Computed values

1. rutile iron(II) fluoride (space group P42/mnm, no. 136), -1% (001) biaxial strain: r2SCAN (remark: doubtful) mean NN distance 1.965 Å
2. BiSbSe3 (space group R3m), -1.5% uniaxial strain along [11-20], other dimensions held: PBE+D3(BJ) mean NN distance 2.852 Å, shortest Se–neighbor distance in the first coordination shell 2.795 Å, maximum first-shell Se–neighbour separation r_max 3.055 Å
3. ordered Si0.5Ge0.5SSe, atomically thin sheet: PBEsol mean NN distance 2.379 Å, thickness t measured between outermost atomic centres 2.853 Å, lattice parameter a 3.389 Å, b lattice parameter 5.980 Å, average nearest-neighbor distance at the 6-coordinate Si site 2.388 Å
4. monoclinic ZrO2 (space group P21/c), +2.4% uniaxial strain along [100], other dimensions held: PBEsol mean NN distance 2.097 Å, shortest Zr–neighbor distance in the first coordination shell 2.061 Å, maximum first-shell Zr–neighbour separation r_max 2.280 Å
5. orthorhombic ZrPN3 (space group Amm2, no. 38), same cell size and shape as TiPN3: r2SCAN mean NN distance 1.667 Å, average nearest-neighbor distance at the 5-coordinate Zr site 2.023 Å
6. trigonal In6N2As3Sb (space group P3m1, no. 156), uniaxial [11-20] strain of -3%, laterally clamped: LDA mean NN distance 2.372 Å, shortest In–neighbor distance in the first coordination shell 2.113 Å, maximum first-shell In–neighbour separation r_max 2.601 Å
7. rhombohedral ordered Hg0.5Zn0.5SnO3 (space group R3, no. 146), ε_biax = +2.4% in the (0001) plane, all other strains zero: PBE mean NN distance 2.119 Å, shortest O–neighbor distance in the first coordination shell 2.086 Å, maximum first-shell O–neighbour separation r_max 2.489 Å
8. hexagonal Cu3S2Se (space group P-6m2, no. 187), ε_biax = -4.5% in the (0001) plane, all other strains zero: PBEsol mean NN distance 2.172 Å, shortest Cu–neighbor distance in the first coordination shell 2.096 Å, maximum first-shell Cu–neighbour separation r_max 2.284 Å
9. WMo2ReS8, atomically thin sheet, ε_biax = +2.4% in plane: PBE mean NN distance 2.413 Å, thickness t measured between outermost atomic centres 3.073 Å, shortest Mo–neighbor distance in the first coordination shell 2.415 Å, maximum first-shell Mo–neighbour separation r_max 2.475 Å
10. trigonal Bi5SbSe6 (space group P3m1, no. 156), same cell size and shape as Bi5SbTe6: PBE+D3(BJ) mean NN distance 2.974 Å, mean distance between the Se site and its first-shell neighbors 3.109 Å
11. monoclinic GeSiN2O (space group Cm, no. 8), uniaxial [010] strain of +3%, laterally clamped: PBE mean NN distance 1.734 Å, shortest Si–neighbor distance in the first coordination shell 1.666 Å, maximum first-shell Si–neighbour separation r_max 1.766 Å
12. rhombohedral Pb3Zn2S3Se2 (space group R3m, no. 160), same cell size and shape as Cd3Zn2S3Se2: PBEsol mean NN distance 2.465 Å, average nearest-neighbor distance at the 4-coordinate Pb site 2.691 Å
13. cubic cesium lead fluoride, uniaxial [001] strain of +1.5%, laterally clamped: PBEsol mean NN distance 2.608 Å, shortest Pb–neighbor distance in the first coordination shell 2.402 Å, maximum first-shell Pb–neighbour separation r_max 2.438 Å
14. NbWTe4, atomically thin sheet, ε_biax = +1% in plane: PBE mean NN distance 2.761 Å, thickness t measured between outermost atomic centres 3.794 Å, shortest Nb–neighbor distance in the first coordination shell 2.801 Å, maximum first-shell Nb–neighbour separation r_max 2.838 Å
15. monoclinic InGa5S6 (space group Cm, no. 8), same cell size and shape as InGa5Se6: r2SCAN+D3(BJ) mean NN distance 2.397 Å, average nearest-neighbor distance at the 3-coordinate S site 2.416 Å
16. ordered ZrS1.5Se0.5, atomically thin sheet: PBEsol mean NN distance 2.562 Å, thickness t measured between outermost atomic centres 3.066 Å, lattice parameter a 3.657 Å, b lattice parameter 6.323 Å, average nearest-neighbor distance at the 6-coordinate Zr site 2.579 Å
17. Ge2BiGa3Se8 (space group C222), on the lattice of Ge2BiSb3Se8: PBE mean NN distance 2.676 Å, average nearest-neighbor distance at the 6-coordinate Ga site 2.776 Å
18. trigonal tellurium, -1% (0001) biaxial strain: PBE+D3(BJ) (remark: doubtful) mean NN distance 2.939 Å, shortest Te–neighbor distance in the first coordination shell 2.939 Å, maximum first-shell Te–neighbour separation r_max 2.939 Å
19. hexagonal SrMg3 (space group P63/mmc, no. 194), ε_biax = +2.25% in the (0001) plane, all other strains zero: r2SCAN mean NN distance 3.302 Å, shortest Mg–neighbor distance in the first coordination shell 3.205 Å, maximum first-shell Mg–neighbour separation r_max 4.208 Å
20. hexagonal Ti3AlB2 (space group P63/mmc, no. 194), same cell size and shape as Ti3AlC2: PBE mean NN distance 2.265 Å, average nearest-neighbor distance at the 6-coordinate B site 2.181 Å
21. cristobalite-type germanium dioxide (space group P41212, no. 92): PBEsol (remark: doubtful) mean NN distance 1.753 Å, minimum Ge–neighbor distance d_min 1.753 Å
22. monoclinic ordered Ta0.25Nb0.75P (space group C2, no. 5), ε_biax = +3% in the (010) plane, all other strains zero: PBEsol mean NN distance 2.555 Å, shortest Nb–neighbor distance in the first coordination shell 2.553 Å, maximum first-shell Nb–neighbour separation r_max 2.587 Å
23. rubidium fluoride, atomically thin sheet: PBEsol mean NN distance 2.746 Å, thickness t measured between outermost atomic centres 2.844 Å, lattice parameter a 3.886 Å, average nearest-neighbor distance at the 5-coordinate Rb site 2.749 Å
24. rhombohedral ordered HgS0.2Te0.8 (space group R3m, no. 160), same cell size and shape as Cd5STe4: LDA mean NN distance 2.697 Å, average nearest-neighbor distance at the 4-coordinate Hg site 2.730 Å
25. monoclinic PtAu2CoSi4 (space group Pm, no. 6), same cell size and shape as PtPd2CoSi4: PBEsol mean NN distance 2.338 Å, average nearest-neighbor distance at the 10-coordinate Au site 2.663 Å
26. cubic Cu3S4 (space group Fd-3m, no. 227), same cell size and shape as Co3S4: r2SCAN mean NN distance 2.149 Å, mean distance between the Cu site and its first-shell neighbors 2.218 Å
27. Mo4Se3Te5 (space group Pm), +2% biaxial strain in the (001) plane, other dimensions held: PBE+D3(BJ) mean NN distance 2.635 Å, shortest Te–neighbor distance in the first coordination shell 2.697 Å, maximum first-shell Te–neighbour separation r_max 2.835 Å
28. monoclinic TaTiRe2 (space group P2/m, no. 10), ε_biax = -1.5% in the (001) plane, all other strains zero: PBE mean NN distance 2.658 Å, shortest Ti–neighbor distance in the first coordination shell 2.650 Å, maximum first-shell Ti–neighbour separation r_max 2.772 Å
29. BaGe (space group Cmcm), on the lattice of BaPb: PBEsol mean NN distance 3.205 Å, average nearest-neighbor distance at the 2-coordinate Ge site 2.840 Å
30. trigonal WVSeTe3 (space group P3m1, no. 156), ε_biax = +2.4% in the (0001) plane, all other strains zero: rev-vdW-DF2 mean NN distance 2.676 Å, shortest Se–neighbor distance in the first coordination shell 2.594 Å, maximum first-shell Se–neighbour separation r_max 2.594 Å
31. Li3InGa2S6, atomically thin sheet: PBEsol (remark: doubtful) mean NN distance 2.349 Å
32. monoclinic Ti3TaSi8 (space group Cm, no. 8), uniaxial [010] strain of +3.6%, laterally clamped: PBEsol mean NN distance 2.530 Å, shortest Ta–neighbor distance in the first coordination shell 2.633 Å, maximum first-shell Ta–neighbour separation r_max 2.855 Å